{"formula": "gas-phase reaction [ZnH(OiPr)]2 → 2 ZnH(OiPr)", "xc": "a collision-limit estimate on PBE0-D3(BJ)", "remark": "not checked against measurements", "maximum possible log10 k∞ at 200 °C, k∞ in s⁻¹": 0.9, "maximum possible log10 k∞ at 300 °C, k∞ in s⁻¹": 4.0, "maximum possible log10 k∞ at 400 °C, k∞ in s⁻¹": 6.1}
{"formula": "gas-phase reaction Rh(C5Me5)(CO)2 → Rh(CO)2 + C5Me5", "xc": "a collision-limit estimate on CCSD(T)//PBE0-D3(BJ)", "remark": "not checked against measurements", "maximum possible log10 k∞ at 200 °C, k∞ in s⁻¹": -21.9, "maximum possible log10 k∞ at 300 °C, k∞ in s⁻¹": -14.3, "maximum possible log10 k∞ at 400 °C, k∞ in s⁻¹": -9.1}
{"formula": "gas-phase reaction YCp3(OH2) → YCp3 + H2O", "xc": "a collision-limit estimate on ωB97M-V//PBE0-D3(BJ)", "remark": "not checked against measurements", "maximum possible log10 k∞ at 200 °C, k∞ in s⁻¹": 10.4, "maximum possible log10 k∞ at 300 °C, k∞ in s⁻¹": 11.3, "maximum possible log10 k∞ at 400 °C, k∞ in s⁻¹": 12.0}
{"formula": "the gas-phase reaction AlH3(NH2Me) → AlH3 + MeNH2", "xc": "a collision-limit estimate on ωB97M-V//PBE0-D3(BJ)", "remark": "not checked against measurements", "maximum possible log10 k∞ at 200 °C, k∞ in s⁻¹": 3.2, "maximum possible log10 k∞ at 300 °C, k∞ in s⁻¹": 5.6, "maximum possible log10 k∞ at 400 °C, k∞ in s⁻¹": 7.3}
{"formula": "gas-phase reaction YCl3(C2H4) → YCl3 + C2H4", "xc": "a collision-limit estimate on r2SCAN-D4//PBE0-D3(BJ)", "remark": "not checked against measurements", "maximum possible log10 k∞ at 200 °C, k∞ in s⁻¹": 8.1, "maximum possible log10 k∞ at 300 °C, k∞ in s⁻¹": 9.6, "maximum possible log10 k∞ at 400 °C, k∞ in s⁻¹": 10.6}
{"formula": "gas-phase reaction Co(OAc)3 → Co(OAc)2 + OAc", "xc": "a collision-limit estimate on ωB97M-V//PBE0-D3(BJ)", "remark": "not checked against measurements; the functionals disagree widely", "maximum possible log10 k∞ at 200 °C, k∞ in s⁻¹": -2.4, "maximum possible log10 k∞ at 300 °C, k∞ in s⁻¹": 1.8, "maximum possible log10 k∞ at 400 °C, k∞ in s⁻¹": 4.7}
{"formula": "gas-phase reaction Ga(dmae)3 → Ga(dmae)2 + dmae", "case": "dmae: 2-dimethylaminoethoxo", "xc": "a collision-limit estimate on r2SCAN-D4//PBE0-D3(BJ)", "remark": "not checked against measurements", "maximum possible log10 k∞ at 200 °C, k∞ in s⁻¹": -17.9, "maximum possible log10 k∞ at 300 °C, k∞ in s⁻¹": -11.0, "maximum possible log10 k∞ at 400 °C, k∞ in s⁻¹": -6.2}
{"formula": "gas-phase reaction La(mmp)3 → La(mmp)2 + mmp", "case": "mmp: 1-methoxy-2-methyl-2-propoxo", "xc": "a collision-limit estimate on ωB97M(2)//PBE0-D3(BJ)", "remark": "not checked against measurements; the functionals disagree widely", "maximum possible log10 k∞ at 200 °C, k∞ in s⁻¹": -37.1, "maximum possible log10 k∞ at 300 °C, k∞ in s⁻¹": -26.9, "maximum possible log10 k∞ at 400 °C, k∞ in s⁻¹": -19.8}